- Be2GeSe4 in I-4, no. 82: r²SCAN average LO phonon energy 44 meV
- Li6SrCa2O6 in R-3, no. 148: r²SCAN average LO phonon energy 72 meV
- BaRh2Ge4S6 in Pbca, no. 61: r²SCAN average LO phonon energy 28 meV, high-frequency dielectric constant ε∞ used in the polaron model 10.20, static dielectric constant used in the polaron calculation 17.3
- SnGeO3 in R-3: r²SCAN average LO phonon energy 70 meV
- rutile GeO2: r²SCAN average LO phonon energy 87 meV
- NaHg2ScO4 in C2/m, no. 12: r²SCAN average LO phonon energy 60 meV, high-frequency dielectric constant ε∞ used in the polaron model 4.58, static dielectric constant used in the polaron calculation 10.1
- PbGeBrF3 in P3m1, no. 156: r²SCAN average LO phonon energy 26 meV